First-principles data

WC predicts that TaGe2 (I4/mmm) (remark: doubtful: it includes the strain energy of another functional's geometry) has an energy relative to the P6222 phase of 43.98 meV/atom.
RPA@r2SCAN gives ZrGe2 (#129) an energy relative to the P6222 phase of 139.2 meV/atom.